According to DFT (r2SCAN), a neutral vacancy on the antimony sublattice (3-fold site) in a sheet of Sb₂S₃ (30-atom simulation cell) has a thickness excluding van der Waals radii of 5.150 Å, a mean outward displacement of first-shell atoms from the defect site of 0.362 Å and a max. displacement of host atoms of 1.173 Å.